Simulation summary

compound & space group & case & theory & remark & total magnetic moment per atom [μB per atom] \\
\hline
Ruddlesden-Popper Sr3Fe2O6 & I4/mmm & - & HSEsol & not the ground state & 0.91 \\
RbCo3O6 & - & (010) film, about 13 Å thick (on the ordered crystal's own axes), with Rh for the outermost Co & HSE & - & 0.20 \\
MnAl(110) & Pm$\bar{3}$m & t$_{film}$ = 14.4 Å & r2SCAN+rVV10 & - & 1.68 \\
TiCo$_2$Al$_2$ & - & (100)-cut slab, thickness ≈ 11 Å, Ru substituted for the outermost Al & r²SCAN & - & 0.49 \\
Cu$_3$CoSe$_4$ & P$\bar{4}$3m & - & GGA-PBEsol & doubtful & 0.22 \\
TiCrN(100) & P4/nmm & t$_{film}$ = 5.9 Å & r²SCAN & doubtful & 0.33 \\
Nb$_2$TiVS$_2$O$_6$ & Amm2 & - & MS0 & - & 0.17 \\
PuSb & Fm-3m & (001) surface, 15.4 Å film & GGA-PBEsol & - & 2.51 \\
FeNi$_5$Ga$_2$(100) & I4/mmm & t$_{film}$ = 3.7 Å & GGA-PBEsol & - & 0.59 \\
TlCrO$_2$Cl$_2$ & Pmm2 & 2D sheet, number of layers: 2 & r2SCAN+rVV10 & - & 0.50 \\
CrRh$_3$ & I4/mmm & - & GGA-PBEsol & - & 0.28 \\
terbium iridium germanide (TbIr2Ge2) & P4/nmm & - & GGA-PBEsol & - & 1.20 \\
LiCaCoH$_6$ & - & (110)-cut slab, thickness ≈ 9 Å, Cl substituted for the outermost H & r²SCAN & - & 0.06 \\
beta-FeB(001) & - & t$_{film}$ = 4.0 Å & LDA & - & 0.97 \\
Fe$_2$PdNi & I4/mmm & - & HSE & - & 1.83 \\
V2MnPd8 & - & (100) film, about 13 Å thick (on the ordered crystal's own axes), with Ag for the outermost Pd & HSE12s & - & 0.92 \\
L10 FeNi(110) & - & t$_{film}$ = 7.0 Å & PBEsol+SOC & - & 1.67 \\
MnCuFeGe$_3$ & Imma & - & r²SCAN & - & 0.74 \\
Fe$_4$Pd$_4$Ni$_5$ & - & (100)-cut slab, thickness ≈ 9 Å, indices referred to the ordered cell, Pt substituted for the outermost Fe & r²SCAN & - & 1.18 \\
FeNiZn$_2$ & P4/mmm & - & LDA & - & 0.57 \\
Pu$_4$Bi$_3$Sb & Pm$\bar{3}$m & - & LDA & - & 2.52 \\
TiMnIrGe(110) & F$\bar{4}$3m & t$_{film}$ = 8.4 Å & HSE & - & 0.50 \\
Rb$_4$IrO$_4$ & C2/m & - & HSE03 & - & 0.33 \\
K2OsBr6 & C2/m & (110) surface, 5.9 Å film & mBEEF & - & 0.22 \\